{"formula": "Ti-Au compound Ti7Au", "sg": "P4/mmm", "xc": "GGA-PBEsol", "remark": "without LO-TO splitting", "top zone-centre optical mode [cm⁻¹]": 244}
{"formula": "Sc2AsS", "sg": "R-3m", "xc": "GGA-PBEsol", "electrical resistivity at 300 K [micro-ohm cm]": 18.4}
{"formula": "PtSSe", "sg": "R-3m", "xc": "rev-vdW-DF2", "average volume per atom [Å³/atom]": 20.4}
{"formula": "Ta-Al-Ru compound TaAlRu3", "sg": "Cmcm", "xc": "PET-MAD-S 1.6 (machine-learned potential)", "remark": "without LO-TO splitting", "top zone-centre optical mode [cm⁻¹]": 331}